crystal & symmetry & method & states at Fermi level with spin-orbit coupling [per eV per atom] \\
\hline
tetragonal Zr-Pd-Sn compound ZrPd5Sn & No. 123 & r2SCAN & 0.25 \\